Simulation summary

We ran r2SCAN+rVV10 on tetragonal BeSiSb₂ [#122] and found that its shear modulus μ is 45 GPa and its Young's modulus is 109 GPa.

We ran r2SCAN on t-AlF₃ and found that its shear modulus μ is 78 GPa and its Young's modulus is 191 GPa.

We ran r2SCAN on tetragonal intermetallic Zr₄Ag [#139] and found that its shear modulus μ is 41 GPa and its Young's modulus is 108 GPa.

We ran r2SCAN+rVV10 on NaCa2IO6 [P21/c] and found that its shear modulus μ is 54 GPa and its Young's modulus is 135 GPa.

We ran r2SCAN on double perovskite Gd₂ZnTiO₆ and found that its shear modulus μ is 77 GPa and its Young's modulus is 202 GPa.

When triclinic In(SeO₃)(OH) [#2] is calculated with r2SCAN+rVV10, the shear modulus μ is 24 GPa and the Young's modulus is 60 GPa.

We ran r2SCAN on orthorhombic intermetallic ZrPdAu₂ [#59] and found that its shear modulus μ is 49 GPa and its Young's modulus is 134 GPa.

When orthorhombic magnesium titanium nitride MgTi₄N₅ [#71] is calculated with r2SCAN, the shear modulus μ is 201 GPa and the Young's modulus is 482 GPa.

We ran r2SCAN+rVV10 on CaO3 [Aea2] and found that its shear modulus μ is 30 GPa and its Young's modulus is 80 GPa.

We ran r2SCAN on tetragonal intermetallic HfPd₂Al₅ [#139] and found that its shear modulus μ is 84 GPa and its Young's modulus is 208 GPa.

When LaYN2 [P4/mmm] is calculated with r2SCAN, the shear modulus μ is 92 GPa and the Young's modulus is 228 GPa.

When trigonal calcium iodide CaI₂ [#164] is calculated with r2SCAN+rVV10, the shear modulus μ is 8 GPa and the Young's modulus is 20 GPa.

We ran r2SCAN on monoclinic magnesium zinc telluride MgZn₂Te₃ [#9] and found that its shear modulus μ is 20 GPa and its Young's modulus is 52 GPa.

We ran r2SCAN on V5C2 [C2/c] and found that its shear modulus μ is 127 GPa and its Young's modulus is 329 GPa.

When NiAs-type IrSb is calculated with r2SCAN+rVV10, the shear modulus μ is 70 GPa and the Young's modulus is 186 GPa.

We ran r2SCAN on tetragonal praseodymium ruthenium germanide PrRu₂Ge₂ [#139] and found that its shear modulus μ is 71 GPa and its Young's modulus is 180 GPa.

When MgNbRu2 [P4/mmm] is calculated with r2SCAN, the shear modulus μ is 87 GPa and the Young's modulus is 224 GPa.

When Ti2Se [P63/mmc] is calculated with r2SCAN, the shear modulus μ is 66 GPa and the Young's modulus is 167 GPa.

When triclinic ZnMoO₄ is calculated with r2SCAN, the shear modulus μ is 28 GPa and the Young's modulus is 73 GPa.

We ran r2SCAN+rVV10 on trigonal Ge₃Te₂Se [#156] and found that its shear modulus μ is 27 GPa and its Young's modulus is 67 GPa.

We ran r2SCAN on Mg3Se2S [Cc] and found that its shear modulus μ is 19 GPa and its Young's modulus is 50 GPa.

We ran r2SCAN on AlHf4N3 [P63/mmc] and found that its shear modulus μ is 135 GPa and its Young's modulus is 333 GPa.

When trigonal intermetallic Nb₃Fe₈Al [#156] is calculated with r2SCAN, the shear modulus μ is 87 GPa and the Young's modulus is 220 GPa.

When orthorhombic intermetallic CaFeAl₄ [#51] is calculated with r2SCAN, the shear modulus μ is 57 GPa and the Young's modulus is 136 GPa.

When Ba2MgAsP [Cmc21] is calculated with r2SCAN, the shear modulus μ is 23 GPa and the Young's modulus is 57 GPa.

We ran r2SCAN+rVV10 on monoclinic LiSO₃F [#12] and found that its shear modulus μ is 10 GPa and its Young's modulus is 26 GPa.

We ran r2SCAN+rVV10 on orthorhombic magnesium zinc sulfide Mg₂ZnS₃ [#36] and found that its shear modulus μ is 24 GPa and its Young's modulus is 63 GPa.

We ran r2SCAN on cubic hafnium tantalum carbide HfTa₃C₄ [#221] and found that its shear modulus μ is 229 GPa and its Young's modulus is 553 GPa.

When tetragonal yttrium aluminum oxide Y₄Al₂O [#139] is calculated with r2SCAN, the shear modulus μ is 41 GPa and the Young's modulus is 104 GPa.

When hexagonal thallium lutetium nitride TlLu₄N₃ [#194] is calculated with r2SCAN, the shear modulus μ is 94 GPa and the Young's modulus is 229 GPa.

When cubic intermetallic Na₃Pd [#225] is calculated with r2SCAN, the shear modulus μ is 7 GPa and the Young's modulus is 19 GPa.

We ran r2SCAN on 2H-AgAlO₂ and found that its shear modulus μ is 64 GPa and its Young's modulus is 171 GPa.